formula  space group  system  theory  remark  substitution energy [eV]
Co4NiCu  P-6  Zn on the Cu site (Zn(Cu)), 1 in 6  vdW-DF2  doubtful: it includes the strain energy of another functional's geometry  -0.16